Computed values

Crystal & Space group & Functional & Atomic volume [Å3/atom] \\
\hline
Ca$_2$MgMoO$_6$ (calcium magnesium molybdenum oxide) & P2$_1$/c & r2SCAN & 11.5 \\
BaPt$_3$Si (barium platinum silicide) & P4mm & r2SCAN & 19.7 \\
BeP$_2$ (beryllium phosphide) & C2/c & r2SCAN+rVV10 & 15.7 \\
Zr$_2$CuSi$_2$ (zirconium copper silicide) & C2/m & r2SCAN & 16.3 \\